crystal, case, functional, remark, result
GaAs (F-43m) with S replacing 1.56% of the As atoms (3.4×10²⁰ cm⁻³), "periodic array of neutral dopants, at the undoped r2SCAN lattice, no spin-orbit coupling", r²SCAN, not checked against measurements; the Fermi level is uncertain; the sampled k-points may miss some valleys, Fermi energy measured from the bottom of the conduction band 0.679 eV
SnO2 (P42/mnm) heavily doped with Cl to 1.7×10²¹ cm⁻³ (3.12% substitution of O), "periodic array of neutral dopants, at the undoped r2SCAN lattice, site symmetry mm2, no spin-orbit coupling", HSE06 on r2SCAN geometries, "not checked against measurements; another form is close in energy, and other methods may prefer it", Fermi energy measured from the bottom of the conduction band 1.633 eV
Fd-3m Si_(1−x)As_x with x = 1.56% (7.7×10²⁰ substitutional As atoms per cm³), "periodic array of neutral dopants, at the undoped r2SCAN lattice, no spin-orbit coupling", LAK on r2SCAN geometries, not checked against measurements, "E_F relative to the CB edge (undoped host, rigid bands, equal number of added electrons) 0.233 eV; N(E_F) of the undoped host with rigid bands filled to the same electron concentration 6.1e+21 per eV per cm³"
titanium-doped R3m InGaZnO4 with a dopant concentration of 3.1×10²¹ cm⁻³ (25% of the gallium sites), "crystal with Ga and Zn in separate layers, periodic array of neutral dopants, at the undoped r2SCAN lattice, no spin-orbit coupling", r²SCAN, "not checked against measurements; the band is ill-defined, so it's taken as rigid; dopant states pin the Fermi level, so the carrier count is an estimate", Fermi energy measured from the bottom of the conduction band 1.442 eV
4H-SiC (P63mc) with Sb on 2.78% of the Si sites (1.3×10²¹ cm⁻³), "periodic array of neutral dopants, site beside 4 C (quasi-cubic), at the undoped r2SCAN lattice, site symmetry 3m, no spin-orbit coupling", TASK on r2SCAN geometries, "not checked against measurements; another form is close in energy, and other methods may prefer it", "E_F relative to the CB edge (undoped host, rigid bands, equal number of added electrons) 0.431 eV; N(E_F) of the undoped host with rigid bands filled to the same electron concentration 7.2e+21 per eV per cm³"
hafnium-doped R3m InGaZnO4 with a dopant concentration of 3.1×10²¹ cm⁻³ (25% of the zinc sites), "crystal with Ga and Zn in separate layers, periodic array of neutral dopants, at the undoped r2SCAN lattice, no spin-orbit coupling", HSE06 on r2SCAN geometries, not checked against measurements, "E_F relative to the CB edge (undoped host, rigid bands, equal number of added electrons) 2.748 eV; N(E_F) of the undoped host with rigid bands filled to the same electron concentration 5.3e+21 per eV per cm³"
3C-SiC (F-43m) with As on 6.25% of the Si sites (3.0×10²¹ cm⁻³), "periodic array of neutral dopants, at the undoped r2SCAN lattice, no spin-orbit coupling", LAK on r2SCAN geometries, not checked against measurements, Fermi energy measured from the bottom of the conduction band 0.914 eV
crystalline InGaZnO4 (R3m) containing 7.7×10²⁰ cm⁻³ of substitutional Si on 6.25% of the Ga positions, "crystal with Ga and Zn in separate layers, periodic array of neutral dopants, at the undoped r2SCAN lattice, no spin-orbit coupling", r²SCAN, not checked against measurements, "E_F relative to the CB edge (undoped host, rigid bands, equal number of added electrons) 1.000 eV; N(E_F) of the undoped host with rigid bands filled to the same electron concentration 1.5e+21 per eV per cm³"
tellurium-doped P6₃mc GaN with 1.39% substitution on the nitrogen sublattice (6.1×10²⁰ dopant atoms/cm³), "periodic array of neutral dopants, at the undoped r2SCAN lattice, no spin-orbit coupling", TASK on r2SCAN geometries, not checked against measurements, Fermi energy measured from the bottom of the conduction band 0.930 eV
SnO2 (P42/mnm) heavily doped with As to 1.1×10²¹ cm⁻³ (4.17% substitution of Sn), "periodic array of neutral dopants, at the undoped r2SCAN lattice, no spin-orbit coupling", r²SCAN, not checked against measurements; the Fermi level is uncertain, Fermi energy measured from the bottom of the conduction band 1.199 eV
"Ti-substituted In2O3 (Ia-3, 3.12% of In atoms replaced, dopant density 9.5×10²⁰ cm⁻³)", "periodic array of neutral dopants, site beside 6 O, at the undoped r2SCAN lattice, site symmetry 2, no spin-orbit coupling", TASK on r2SCAN geometries, "not checked against measurements; another form is close in energy, and other methods may prefer it", E_F − E_C (undoped host with the same number of electrons in jellium) 1.119 eV
Fd-3m Ge_(1−x)Bi_x with x = 1.56% (6.8×10²⁰ substitutional Bi atoms per cm³), "periodic array of neutral dopants, at the undoped r2SCAN lattice, no spin-orbit coupling, conduction band edge taken at L", r²SCAN, not checked against measurements; the sampled k-points may miss some valleys, E_F − E_C (undoped host with the same number of electrons in jellium) 0.410 eV
crystalline InGaZnO4 (R3m) containing 4.9×10²⁰ cm⁻³ of substitutional Zr on 4% of the Ga positions, "crystal with Ga and Zn in separate layers, periodic array of neutral dopants, at the undoped r2SCAN lattice, no spin-orbit coupling", TASK on r2SCAN geometries, not checked against measurements, "E_F relative to the CB edge (undoped host, rigid bands, equal number of added electrons) 0.714 eV; N(E_F) of the undoped host with rigid bands filled to the same electron concentration 1.2e+21 per eV per cm³"
InAs (F-43m) with Se replacing 1.56% of the As atoms (2.8×10²⁰ cm⁻³), "periodic array of neutral dopants, at the undoped r2SCAN+rVV10 lattice, no spin-orbit coupling", TASK on r2SCAN geometries, not checked against measurements, "E_F relative to the CB edge (undoped host, rigid bands, equal number of added electrons) 1.131 eV; N(E_F) of the undoped host with rigid bands filled to the same electron concentration 1.2e+21 per eV per cm³"
4H-SiC (P63mc) with P on 6.25% of the Si sites (3.0×10²¹ cm⁻³), "periodic array of neutral dopants, site beside 4 C (quasi-cubic), at the undoped r2SCAN lattice, site symmetry 3m, no spin-orbit coupling", r²SCAN, "not checked against measurements; another form is close in energy, and other methods may prefer it", "E_F relative to the CB edge (undoped host, rigid bands, equal number of added electrons) 0.545 eV; N(E_F) of the undoped host with rigid bands filled to the same electron concentration 1.1e+22 per eV per cm³"
C2/m β-Ga2O3 with 1.67% W substitution on the Ga sublattice (6.3×10²⁰ dopants/cm³), "periodic array of neutral dopants, site beside 6 O, at the undoped r2SCAN lattice, site symmetry m, no spin-orbit coupling", LAK on r2SCAN geometries, "not checked against measurements; dopant states pin the Fermi level, so the carrier count is an estimate", Fermi energy measured from the bottom of the conduction band 0.229 eV
4H-SiC (P63mc) with As on 0.781% of the Si sites (3.8×10²⁰ cm⁻³), "periodic array of neutral dopants, site beside 4 C (quasi-cubic), at the undoped r2SCAN lattice, site symmetry 3m, no spin-orbit coupling", LAK on r2SCAN geometries, "not checked against measurements; another form is close in energy, and other methods may prefer it", E_F − E_C (undoped host with the same number of electrons in jellium) 0.207 eV
3C polytype of SiC (F-43m) in which tellurium substitutes for 0.926% of the silicon atoms (4.5×10²⁰ dopants per cm³), "periodic array of neutral dopants, at the undoped r2SCAN lattice, no spin-orbit coupling", TASK on r2SCAN geometries, not checked against measurements, Fermi energy measured from the bottom of the conduction band 0.470 eV
tungsten-doped R3m InGaZnO4 with a dopant concentration of 1.4×10²¹ cm⁻³ (11.1% of the zinc sites), "crystal with Ga and Zn in separate layers, periodic array of neutral dopants, at the undoped r2SCAN lattice, site symmetry m, no spin-orbit coupling", r²SCAN, not checked against measurements, Fermi energy measured from the bottom of the conduction band 1.828 eV
tungsten-doped R3m InGaZnO4 with a dopant concentration of 1.4×10²¹ cm⁻³ (11.1% of the gallium sites), "crystal with Ga and Zn in separate layers, periodic array of neutral dopants, at the undoped r2SCAN lattice, site symmetry m, no spin-orbit coupling", LAK on r2SCAN geometries, "not checked against measurements; another form is close in energy, and other methods may prefer it", E_F − E_C (undoped host with the same number of electrons in jellium) 1.312 eV
GaAs (F-43m) with Ge replacing 1.56% of the Ga atoms (3.4×10²⁰ cm⁻³), "periodic array of neutral dopants, at the undoped r2SCAN lattice, no spin-orbit coupling", TASK on r2SCAN geometries, not checked against measurements, "E_F relative to the CB edge (undoped host, rigid bands, equal number of added electrons) 0.539 eV; N(E_F) of the undoped host with rigid bands filled to the same electron concentration 2.5e+21 per eV per cm³"
crystalline InGaZnO4 (R3m) containing 7.7×10²⁰ cm⁻³ of substitutional H on 1.56% of the O positions, "crystal with Ga and Zn in separate layers, periodic array of neutral dopants, site beside 1 Ga and 3 Zn, at the undoped r2SCAN lattice, no spin-orbit coupling", TASK on r2SCAN geometries, not checked against measurements, "E_F relative to the CB edge (undoped host, rigid bands, equal number of added electrons) 0.918 eV; N(E_F) of the undoped host with rigid bands filled to the same electron concentration 1.5e+21 per eV per cm³"
β-Ga2O3 (space group C2/m) doped with 1.6×10²¹ cm⁻³ Cl (2.78% substitution on the O sublattice), "periodic array of neutral dopants, site beside 3 Ga (1 of them tetrahedral), at the undoped r2SCAN lattice, site symmetry m, no spin-orbit coupling", HSE06 on r2SCAN geometries, not checked against measurements, "E_F relative to the CB edge (undoped host, rigid bands, equal number of added electrons) 1.371 eV; N(E_F) of the undoped host with rigid bands filled to the same electron concentration 2.2e+21 per eV per cm³"
SiGe (F-43m) with P replacing 3.12% of the Si atoms (7.3×10²⁰ cm⁻³), "ordered alloy, periodic array of neutral dopants, at the undoped r2SCAN lattice, no spin-orbit coupling", TASK on r2SCAN geometries, not checked against measurements, Fermi energy measured from the bottom of the conduction band 0.216 eV
selenium-doped P6₃mc GaN with 2.08% substitution on the nitrogen sublattice (9.2×10²⁰ dopant atoms/cm³), "periodic array of neutral dopants, at the undoped r2SCAN lattice, no spin-orbit coupling", r²SCAN, not checked against measurements, Fermi energy measured from the bottom of the conduction band 1.156 eV
SnO2 (P42/mnm) with Nb on 4.17% of the Sn sites (1.1×10²¹ cm⁻³), "periodic array of neutral dopants, at the undoped r2SCAN lattice, no spin-orbit coupling", r²SCAN, "not checked against measurements; dopant states pin the Fermi level, so the carrier count is an estimate", Fermi energy measured from the bottom of the conduction band 0.627 eV
SiGe (F-43m) with Bi replacing 3.7% of the Ge atoms (8.7×10²⁰ cm⁻³), "ordered alloy, periodic array of neutral dopants, at the undoped r2SCAN lattice, no spin-orbit coupling", LAK on r2SCAN geometries, not checked against measurements, Fermi energy measured from the bottom of the conduction band 0.248 eV
"Te-substituted Si3Ge (P-4m2, 12.5% of the Ge sublattice, dopant concentration 1.5×10²¹ cm⁻³)", "ordered alloy, periodic array of neutral dopants, at the undoped r2SCAN lattice, no spin-orbit coupling", r²SCAN, not checked against measurements; the Fermi level is uncertain; the sampled k-points may miss some valleys, Fermi energy measured from the bottom of the conduction band 0.881 eV
niobium-doped R3m InGaZnO4 with a dopant concentration of 1.4×10²¹ cm⁻³ (11.1% of the indium sites), "crystal with Ga and Zn in separate layers, periodic array of neutral dopants, at the undoped r2SCAN lattice, site symmetry m, no spin-orbit coupling", HSE06 on r2SCAN geometries, "not checked against measurements; another form is close in energy, and other methods may prefer it", Fermi energy measured from the bottom of the conduction band 1.266 eV
SnO2 (P42/mnm) heavily doped with P to 1.1×10²¹ cm⁻³ (4.17% substitution of Sn), "periodic array of neutral dopants, at the undoped r2SCAN lattice, no spin-orbit coupling", LAK on r2SCAN geometries, not checked against measurements, "E_F relative to the CB edge (undoped host, rigid bands, equal number of added electrons) 1.250 eV; N(E_F) of the undoped host with rigid bands filled to the same electron concentration 1.8e+21 per eV per cm³"
SnO2 (P42/mnm) doped on the O site at an atomic ratio H/(H + O) = 1.56% (8.6×10²⁰ cm⁻³), "periodic array of neutral dopants, at the undoped r2SCAN lattice, no spin-orbit coupling", TASK on r2SCAN geometries, not checked against measurements; the Fermi level is uncertain, Fermi energy measured from the bottom of the conduction band 0.856 eV
SiGe (F-43m) with P replacing 3.12% of the Ge atoms (7.3×10²⁰ cm⁻³), "ordered alloy, periodic array of neutral dopants, at the undoped r2SCAN lattice, no spin-orbit coupling", r²SCAN, not checked against measurements, Fermi energy measured from the bottom of the conduction band 0.220 eV